When interstitial Ni in B4C in Cm is calculated with DD-RSH-CAM, the d_min(Ni–B), q = +2 is 2.03 Å, the d_min(Ni–B), q = +1 is 2.00 Å, the d_min(Ni–B), q = 0 is 1.98 Å and the d_min(Ni–B), q = -3 is 1.93 Å. We ran DFT-HSE06 on an interstitial Ni atom (Ni_i) in cubic BAs in F-43m, no. 216 and found that its d_min(Ni–B), q = +1 is 2.10 Å.